BaPbGa₂Al₂Se₈ (P422); MS0; energy of mixing ΔE_mix (reference states: PbGaAlSe₄ and BaGaAlSe₄, both in space group P4/nbm): 4.269 meV/atom